When tantalum(IV) sulfide (TaS₂) [R-3m, rhombohedral] is calculated with r²SCAN+rVV10, the ε″ (interband, 3 eV) is 3.0 and the ε″ (interband, 5 eV) is 5.3.

We ran r²SCAN+rVV10 on Y3Bi2Te [P-3m1] and found that its ε″ (interband, 3 eV) is 11 and its ε″ (interband, 5 eV) is 9.1.

We ran r²SCAN on YPt₂ZnGa₂ [P-3m1, trigonal] and found that its ε″ (interband, 3 eV) is 9.4 and its ε″ (interband, 5 eV) is 7.4.

We ran r²SCAN on Cu₁₀Al₃ [P6₃/m, hexagonal] and found that its ε″ (interband, 3 eV) is 6.1 and its ε″ (interband, 5 eV) is 6.8.

When La4AsS3 [I4/mmm] is calculated with r²SCAN+rVV10, the ε″ (interband, 0.5 eV) is 5.9, the ε″ (interband, 0.75 eV) is 1.7, the ε″ (interband, 1 eV) is 1.2, the ε″ (interband, 1.25 eV) is 1.0, the ε″ (interband, 1.5 eV) is 0.92 and the ε″ (interband, 2 eV) is 1.4.

We ran r²SCAN on Sr2Ir3InSn4 [P-4m2] and found that its ε″ (interband, 0.5 eV) is 66, its ε″ (interband, 0.75 eV) is 40, its ε″ (interband, 1 eV) is 29, its ε″ (interband, 1.25 eV) is 21, its ε″ (interband, 1.5 eV) is 17 and its ε″ (interband, 2 eV) is 15.

We ran r²SCAN on Sc₄PS₃ [Cmmm, orthorhombic] and found that its ε″ (interband, 0.5 eV) is 56, its ε″ (interband, 0.75 eV) is 15, its ε″ (interband, 1 eV) is 5.5, its ε″ (interband, 1.25 eV) is 3.2, its ε″ (interband, 1.5 eV) is 2.2 and its ε″ (interband, 2 eV) is 1.8.

When Au₄In₂Bi₃ [C2/m, monoclinic] is calculated with r²SCAN+rVV10, the ε″ (interband, 0.5 eV) is 116, the ε″ (interband, 0.75 eV) is 70, the ε″ (interband, 1 eV) is 57, the ε″ (interband, 1.25 eV) is 46, the ε″ (interband, 1.5 eV) is 34 and the ε″ (interband, 2 eV) is 22.